Calculated properties

Al2AsSb [P3m1] was studied in PBEsol+D3, where its effective mass of electrons equals 0.10 m₀.